DFT results

An O atom (bonded to 2 In and 1 Ga; 2.42 Å from the defect) at interstitial H (charge -1; as a hydroxyl; nearest metals Ga at 2.5 Å, In at 2.6 Å, In at 2.9 Å, Ga at 3.0 Å and In at 3.1 Å) in amorphous ternary oxide containing indium and gallium in a mole ratio of 3 to 1 was studied in HSE06 on r²SCAN geometries (remark: such values missed their lab check; a learned potential made the glass; metals trap two of the electrons, and in HSE06 such forms are almost never as stable as charge +1), where its electric quadrupole coupling constant C_Q of the O-17 nucleus equals 4.72 MHz. Within LAK on r²SCAN geometries, an O atom (bonded to 2 In and 2 Ga; 2.80 Å from the defect) at an O vacancy (charge +2; the missing O was bonded to 1 In and 2 Ga; nearest metals In at 2.2 Å, Ga at 2.2 Å, Ga at 2.3 Å, In at 3.4 Å and Zn at 3.4 Å) in a-InGaZnO (In:Ga:Zn = 2:3:1) (remark: such values missed their lab check; a learned potential made the glass) is found to have an electric quadrupole coupling constant C_Q of the O-17 nucleus of -2.61 MHz.